Calculated properties

compound & case & theory & remark & result \\
\hline
dehydrated amorphous SiO$_{2}$ with strained, exposed Si sites and 1.4 free OH/nm² & P atom (in C4H10O3P; bonded to 3 O and C) of reacted BuPO3H2 (split into C4H10O3P (on Si) and H (on O)), coverage 0.69 per nm² & r2SCAN ΔSCF on r2SCAN+rVV10 geometries & not checked against measurements; one small patch, and a learned potential made the glass; the surface is metastable, as it has a lower form; other products may be lower & core-level P 2p3/2 binding-energy shift (relative to P bonded to 3 O and C in gaseous BuPO3H2) 0.40 eV; initial-state part of the P 2p3/2 shift (relative to P bonded to 3 O and C in gaseous BuPO3H2) 1.17 eV; final-state (screening) part of the P 2p3/2 shift (relative to P bonded to 3 O and C in gaseous BuPO3H2) -0.77 eV \\
Ru(0001) surface with a 1/4 ML p(2×2) oxygen adlayer in hcp hollow sites & P atom (bonded to 3 H, and to Ru of the surface) of intact adsorbed PH3, coverage 0.99 per nm² & r2SCAN ΔSCF on r2SCAN+rVV10 geometries & not checked against measurements; at best metastable, as a reacted form is lower & P 2p3/2 binding energy shift relative to P bonded to 3 H in gas-phase PH$_{3}$, with the work function of the adsorbate-free surface added -1.33 eV; initial-state (IS) shift of the P 2p3/2 core-electron binding energy from that of P attached to 3 H in gaseous PH$_{3}$, corrected by adding the adsorbate-free surface's work function 1.82 eV; core-hole screening part of ΔE$_{B}$(P 2p3/2) relative to P coordinated by 3 H in PH$_{3}$(g), with the adsorbate-free work function Φ added -3.15 eV \\
bare Si(100), with buckled dimers (p(2×2)) & P atom (bonded to 3 H, and to Si of the surface) of intact adsorbed PH3, coverage 0.85 per nm² & r2SCAN ΔSCF on r2SCAN+rVV10 geometries & not checked against measurements & P 2p3/2 core-level shift with respect to P bound to 3 H atoms in gaseous PH$_{3}$ -0.06 eV; P 2p3/2 XPS shift due to initial-state effects, relative to P with 3 bonded H neighbors in PH$_{3}$ vapor 2.80 eV; final-state component ΔE$_{final}$ of the P 2p3/2 shift from P bonded to 3 H in PH$_{3}$ gas -2.86 eV \\